DFT results

crystal; system; method; remark; ⁶⁹Ga isotropic hyperfine coupling [MHz]; ⁶⁹Ga anisotropic hyperfine parameter b (A∥ = a + 2b) [MHz]
wurtzite GaN; zinc-for-gallium substitution complexed with a zinc-for-gallium substitution (ZnGa–ZnGa), charge 0, spin 1, about Cs symmetry, nucleus: Ga with 4 N at 1.92 to 1.97 Å, 3.3 Å from the atom with the most spin; r2SCAN on HSE06 geometries; "probably depends on the cell's size; the isotropic part lacks core polarization; in a test radical the isotropic part was over 25% off the all-electron value"; -19.0; 0.83